an adlayer of tmeda on Ni/Si-terminated NiSi(010) (axes b < a < c) (1.16 nm² cell, tmeda: tetramethylethylenediamine) was studied in optB88-vdW//rev-vdW-DF2 (remark: not checked against measurements; a wider cell binds a lone adsorbate more strongly), where its mean adsorption energy per adsorbate (negative if bound) (0.9 per nm²) equals -1.57 eV.
AlCl(ads) on Ru(0001) (slab area 1.02 × 10⁻¹⁴ cm² per cell) was studied in rev-vdW-DF2 (remark: not checked against measurements; at best metastable in rev-vdW-DF2), where its mean adsorption energy per adsorbate (negative if bound) (11.8 per nm²) equals -2.91 eV.
a layer of adsorbed NH3 on β-Mo2N(001) with mixed Mo/N termination (slab area 1.08 × 10⁻¹⁴ cm² per cell) was studied in RPBE//rev-vdW-DF2 (remark: not checked against measurements), where its mean adsorption energy per adsorbate (negative if bound) (0.9 per nm²) equals -0.73 eV, its mean adsorption energy per adsorbate (negative if bound) (3.7 per nm²) equals -0.60 eV, its mean adsorption energy per adsorbate (negative if bound) (5.6 per nm²) equals -0.49 eV, its mean adsorption energy per adsorbate (negative if bound) (7.4 per nm²) equals -0.34 eV and its mean adsorption energy per adsorbate (negative if bound) (8.3 per nm²) equals -0.27 eV.
a layer of C6H6 adsorbed on the silicon-terminated (210) face of TiSi (indexed with b < c < a) (slab area 1.95 × 10⁻¹⁴ cm² per cell) was studied in r2SCAN+rVV10//rev-vdW-DF2 (remark: not checked against measurements), where its mean adsorption energy per adsorbate (negative if bound) (4.1 per nm²) equals -0.66 eV.
a cod adlayer on Pt(111) (1.69 nm² cell, cod: 1,5-cyclooctadiene) was studied in optB88-vdW//rev-vdW-DF2 (remark: not checked against measurements; lies above a mixture of thinner and denser layers in rev-vdW-DF2), where its mean adsorption energy per adsorbate (negative if bound) (2.4 per nm²) equals -1.97 eV.
CH3(ads) on Ni(111) (slab area 0.85 × 10⁻¹⁴ cm² per cell) was studied in RPBE//rev-vdW-DF2 (remark: not checked against measurements; the surface itself rearranges; a forced packing, past saturation), where its mean adsorption energy per adsorbate (negative if bound) (11.8 per nm²) equals -0.62 eV.
Within RPBE//rev-vdW-DF2, an adlayer of C6H6 on Si-terminated Mo5Si3(110) (1.68 nm² cell) (remark: not checked against measurements) is found to have a mean adsorption energy per adsorbate (negative if bound) (0.6 per nm²) of 0.24 eV, a mean adsorption energy per adsorbate (negative if bound) (1.2 per nm²) of 0.24 eV, a mean adsorption energy per adsorbate (negative if bound) (1.8 per nm²) of 0.26 eV, a mean adsorption energy per adsorbate (negative if bound) (2.4 per nm²) of 0.27 eV, a mean adsorption energy per adsorbate (negative if bound) (3.0 per nm²) of 0.50 eV and a mean adsorption energy per adsorbate (negative if bound) (3.6 per nm²) of 0.33 eV.
Within r2SCAN+rVV10//rev-vdW-DF2, a layer of surface-bound NO on (131)-oriented C54-TiSi2 with silicon–titanium termination (unit cell with a < b < c) (slab area 1.11 × 10⁻¹⁴ cm² per cell) (remark: not checked against measurements; at best metastable in rev-vdW-DF2) is found to have a mean adsorption energy per adsorbate (negative if bound) (9.0 per nm²) of -2.50 eV.